Computed values

Ta2FeB2 (space group P4/mbm, no. 127) by r²SCAN → plasma frequency 3.25 eV, rms Fermi velocity 3.64 ×10⁵ m/s, resistivity times mean free path 18.8 ×10⁻¹⁶ Ω m², lowest plasma frequency 3.23 eV, highest plasma frequency 3.26 eV, resistivity times mean free path along best axis 18.6 ×10⁻¹⁶ Ω m²